DFT results

Heusler FeCo2Ge in Fm-3m, -1% biaxial strain in the (001) plane by DFT (r2SCAN) -> average volume per atom 11.5 A^3/atom